First-principles data

* a-HfO2 slab with 6.7 surface OH per nm², reaction [C4H9S]* + HfCpCl3 → Cl* + [C4H9S]Hf(C5H5)Cl2 (HfCpCl3 = trichloro(cyclopentadienyl)hafnium) at a full inhibitor layer of butanethiol (bound by BuSH + OH* → C4H9S* + H2O; 3.3 per nm²), supercell area 1.19 nm², p_gas = 10 Pa: transition-state theory on ωB97M-V//r2SCAN+rVV10 (remark: not checked against measurements; from a constrained structure, not a true saddle; one patch of a glass that a learned potential made; the constraint may raise the top; the products lie above the transition state; with estimated vibrations) Ea(from adsorbed state, 250 °C) in the Arrhenius rate law 1.13 eV, log10 of the rate constant from the adsorbed state in s⁻¹ at 250 °C 2.2, log10 γ (γ = reaction probability per collision) at 250 °C -1.6
* uncovered cubic TaN(100) in a distorted form, reaction MoCl5 → MoCl4* + Cl* at a full inhibitor layer of bis(dimethylamino)dimethylsilane (bound by SiMe2(NMe2)2 → SiC4H12N* + C2H6N*; 1.3 per nm²), supercell area 1.54 nm², p_gas = 10 Pa: transition-state theory on optB88-vdW//r2SCAN+rVV10 (remark: not checked against measurements; its electronic state is in doubt; the ideal slab's distortion is peculiar to this cell; with estimated vibrations) Ea(from adsorbed state, 400 °C) in the Arrhenius rate law 1.25 eV, log10 of the rate constant from the adsorbed state in s⁻¹ at 400 °C 3.9, common logarithm of the rate coefficient for the reverse process (per second) at 400 °C 7.4, log10 of the gross forward rate per site in s⁻¹ at 400 °C, not corrected for the reverse reaction 3.7
* amorphous SiO2 with 4.1 Si-CH3 groups/nm², reaction Hf(NEtMe)4 → Hf(NEtMe)3* + NEtMe* (opening one of the surface's Si-O bonds; Hf(NEtMe)4 = tetrakis(ethylmethylamido)hafnium), supercell area 1.45 nm², p_gas = 10 Pa: transition-state theory on r2SCAN+rVV10 (remark: this method missed its lab check on sticking probabilities; a lower path may exist; may include the release of crowding strain; one patch of a glass that a learned potential made; the saddle covers only part of the step; the slab may have a lower form) Ea(from adsorbed state, 250 °C) in the Arrhenius rate law 1.68 eV, log₁₀ of the Arrhenius prefactor for the surface reaction starting from the adsorbed state, in s⁻¹, at 250 °C 7.2, log10 of the rate constant from the adsorbed state in s⁻¹ at 250 °C -9.0, common logarithm of the rate coefficient for the reverse process (per second) at 250 °C -3.2, log10 γ (γ = reaction probability per collision) at 250 °C -21.1
* clean (110) surface of tungsten, reaction HfCl4 → HfCl3* + Cl* at a full inhibitor layer of octylphosphonic acid (bound by OctPO3H2 → PC8H18O3* + ½ H2; 5.4 per nm²), less one molecule per cell,, supercell area 1.48 nm², p_gas = 10 Pa: transition-state theory on optB88-vdW//r2SCAN+rVV10 (remark: not checked against measurements; a structure isn't fully relaxed; an upper limit; from a constrained structure, not a true saddle; the reference layer relaxed to a lower form; the top may be a constrained point on the way into the layer; the true top may be higher; with estimated vibrations) Ea(from adsorbed state, 250 °C) in the Arrhenius rate law 2.04 eV, log10 of the rate constant from the adsorbed state in s⁻¹ at 250 °C -8.1, log10 γ (γ = reaction probability per collision) at 250 °C -20.8
* clean (111) surface of copper, reaction RuO4 → RuO3* + O* at a full inhibitor layer of isopropanol (bound by iPrOH → C3H7O* + ½ H2; 3.4 per nm²), supercell area 1.48 nm², p_gas = 10 Pa: transition-state theory on optB88-vdW//r2SCAN+rVV10 (remark: not checked against measurements; the inhibitors move aside, over an unknown barrier; with estimated vibrations) Ea(from adsorbed state, 250 °C) in the Arrhenius rate law 0.92 eV, log10 of the rate constant from the adsorbed state in s⁻¹ at 250 °C 4.3, common logarithm of the rate coefficient for the reverse process (per second) at 250 °C 6.4, log10 of the gross forward rate per site in s⁻¹ at 250 °C, not corrected for the reverse reaction 4.0
* TiN(111), with a full layer of O in the places of the next N, and H on one O in three, carrying the product of O-H* + Ru(acac)2(CO)2 → O-Ru(acac)(CO)2* + Hacac, reaction Ru(acac)(CO)2* + H2 → RuH(CO)2* + Hacac, supercell area 1.62 nm², p_gas = 10 Pa: transition-state theory on r2SCAN+rVV10 (remark: not checked against measurements; the precursor's own reaction is doubtful) Ea(from adsorbed state, 250 °C) in the Arrhenius rate law 1.14 eV, log₁₀ of the Arrhenius prefactor for the surface reaction starting from the adsorbed state, in s⁻¹, at 250 °C 10.2, log10 of the rate constant from the adsorbed state in s⁻¹ at 250 °C -0.8, common logarithm of the rate coefficient for the reverse process (per second) at 250 °C 8.6, log10 γ (γ = reaction probability per collision) at 250 °C -13.7
* Si(100)-(2×1), with one H on each dimer atom, carrying the product of MoOCl4 → MoOCl3* + Cl* (opening one of the surface's Si-Si bonds), reaction MoCl3(μ-O)* + H2 → MoHCl2(μ-O)* + HCl, supercell area 1.18 nm², p_gas = 10 Pa: transition-state theory on rev-vdW-DF2//r2SCAN+rVV10 (remark: not checked against measurements; a lower path may exist; the precursor's own reaction is doubtful) Ea(from adsorbed state, 250 °C) in the Arrhenius rate law 0.93 eV, log10 of the rate constant from the adsorbed state in s⁻¹ at 250 °C 1.0, log10 γ (γ = reaction probability per collision) at 250 °C -12.0
* Cu2O(100) with 5.6 bridging OH/nm² (model of native copper oxide), reaction O-H* + hexyne → O-(hexyne·H)* (with one of the surface's O pulled off it and onto the C; hexyne = 3-hexyne), supercell area 1.43 nm², p_gas = 10 Pa: transition-state theory on r2SCAN+rVV10 (remark: this method missed its lab check on sticking probabilities; a lower path may exist) Ea(from adsorbed state, 250 °C) in the Arrhenius rate law 1.19 eV, log₁₀ of the Arrhenius prefactor for the surface reaction starting from the adsorbed state, in s⁻¹, at 250 °C 11.3, log10 of the rate constant from the adsorbed state in s⁻¹ at 250 °C -0.2, common logarithm of the rate coefficient for the reverse process (per second) at 250 °C -6.1, log10 γ (γ = reaction probability per collision) at 250 °C -10.3
* clean (0001) surface of ruthenium, reaction CoCp2 → C10H9Co* + H* (by C-H scission; CoCp2 = bis(cyclopentadienyl)cobalt) at a full inhibitor layer of aniline (bound by aniline → C6H6N* + ½ H2; 1.9 per nm²), less one molecule per cell,, supercell area 1.57 nm², p_gas = 10 Pa: transition-state theory on rev-vdW-DF2//r2SCAN+rVV10 (remark: not checked against measurements; with estimated vibrations) Ea(from adsorbed state, 250 °C) in the Arrhenius rate law 0.23 eV, log10 of the rate constant from the adsorbed state in s⁻¹ at 250 °C 10.9, common logarithm of the rate coefficient for the reverse process (per second) at 250 °C 5.3, log10 γ (γ = reaction probability per collision) at 250 °C 0.0
* non-crystalline Si3N4 with 4.3 surface NH2 and 4.3 surface NH per square nanometer, reaction N-H* + NiCp2 → N-Ni(C5H5)* + CpH (NiCp2 = bis(cyclopentadienyl)nickel), supercell area 1.16 nm², p_gas = 10 Pa: transition-state theory on optB88-vdW//r2SCAN+rVV10 (remark: r2SCAN+rVV10 missed its lab check on sticking probabilities; a lower path may exist; a spin crossing wasn't calculated; its edge-sharing tetrahedra may be unusually reactive; one patch of a glass that a learned potential made; the slab has a lower form) Ea(from adsorbed state, 250 °C) in the Arrhenius rate law 1.03 eV, log10 of the rate constant from the adsorbed state in s⁻¹ at 250 °C 0.2, common logarithm of the rate coefficient for the reverse process (per second) at 250 °C 6.8, log10 γ (γ = reaction probability per collision) at 250 °C -9.4
* amorphous WO3 with 4.1 OH per nm² (a model of tungsten's native oxide), carrying the product of Ru(PhEt)(Et-chd) → Ru(PhEt)* + Et-chd, reaction Ru(PhEt)* + H2 → Ru(H2)* + PhEt, supercell area 1.46 nm², p_gas = 10 Pa: transition-state theory on optB88-vdW//r2SCAN+rVV10 (remark: not checked against measurements; a lower path may exist; a spin crossing wasn't calculated; its electronic state is in doubt; one patch of a glass that a learned potential made; the precursor's own reaction is doubtful; the products lie above the transition state; the saddle covers only an earlier part of the step) Ea(from adsorbed state, 250 °C) in the Arrhenius rate law 0.47 eV, log10 of the rate constant from the adsorbed state in s⁻¹ at 250 °C 7.9, log10 γ (γ = reaction probability per collision) at 250 °C -18.1